Simulation summary

Compound & Symmetry & Case & Theory & Result & measured \\
\hline
orthorhombic AlGdO$_3$ & - & - & r2SCAN & density 7.44 g/cm³; energy above competing phases -19 meV/atom; cohesive energy 6.81 eV/atom & density = 7.4 g/cm³ (perovskite, theoretical full density) \\
Au$_2$O$_2$F$_6$ & P$\bar{1}$ & - & r2SCAN & largest atomic moment 0.56 μB; magnetisation 0.00 T & - \\
ZrGaAuO$_4$ & Cm & - & r2SCAN & density 7.79 g/cm³; energy above competing phases 139 meV/atom; cohesive energy 5.56 eV/atom & - \\
VTiO$_2$ & P$\bar{6}$ & - & HSE06 & net moment 0.25 μB per atom & - \\
ZrPd$_2$CoO$_6$ & Cmmm & - & r²SCAN+U & largest atomic moment 2.56 μB; magnetisation 0.00 T; lead of parallel spins over the best other order -17 meV per magnetic atom & - \\
LiCoO2 & Pna21 & - & r²SCAN+U fit to orders & magnon bandwidth by the fit to orders 73 meV; Curie-Weiss temperature by the fit to orders -650 K; magnon speed by the fit to orders 24.7 km/s; mean-field Néel temperature by the fit to orders 570 K & - \\
PdTe$_4$ & P2/m & - & r²SCAN+rVV10 & volume 27.8 Å³ per atom & - \\
V2NiH6 & Immm & - & r2SCAN & density 4.87 g/cm³; energy above competing phases 37 meV/atom; cohesive energy 3.27 eV/atom; states at Fermi level 0.22 per eV per atom & - \\
BaCo4Pt2 & P-3 & - & r2SCAN & energy of formation -0.27 eV per atom & - \\
ordered In$_{0.8}$Al$_{0.2}$N & Pna2$_1$ & - & r2SCAN & net moment 0.00 μB per atom & - \\
RbN & I4$_1$/amd & - & r2SCAN & density 2.32 g/cm³; energy above competing phases 54 meV/atom; cohesive energy 2.86 eV/atom; states at Fermi level 0.45 per eV per atom & - \\
Hf$_6$Ge & Cm & spin-unpolarized & r2SCAN & density 12.82 g/cm³; cohesive energy 6.22 eV/atom; states at Fermi level 0.59 per eV per atom & - \\